Simulation summary

formula, symmetry, functional, result
Ti13Ga3B20, P-3m1, r²SCAN, theoretical Eg 0.0 eV
Cd3BeCr8S16, "P63mc, no. 186", HSE06, theoretical smallest valence-to-conduction band separation at the same k-point 2.14 eV